DFT results

Formula & Symmetry & Method & Formation energy [eV/atom] & experiment \\
\hline
tetragonal Al$_{2}$GeTe & I$\bar{4}$2d & r²SCAN+rVV10 & -0.25 & - \\
tetragonal Cd$_{5}$OS$_{4}$ & I$\bar{4}$ & HSE06+D3 & -0.78 & - \\
orthorhombic potassium arsenate monobasic & - & r²SCAN+rVV10 & -1.51 & KH2AsO4 (I-42d): formation enthalpy -271.2 kcal/mol (298 K) \\
tetragonal Sr$_{2}$NiTaO$_{6}$ & I4/m & r2SCAN & -2.75 & - \\
Zr2Zn2Al & Fdd2 & r2SCAN & -0.40 & - \\
monoclinic Pd$_{8}$Ga$_{2}$P & C2/m & r2SCAN & -0.53 & - \\
tetragonal Nb$_{2}$Ga$_{3}$Al$_{3}$ & P$\bar{4}$m2 & r2SCAN & -0.41 & - \\
rhombohedral Ag$_{16}$PdTa$_{15}$O$_{48}$ & R$\bar{3}$ & r2SCAN & -2.10 & - \\